First-principles data

According to r2SCANh, CdCu2GeS2Se2 (P1) has an E_mix (ref. Cu2CdGeSe4 and Cu2CdGeS4, both I-4) of 3.513 meV/atom.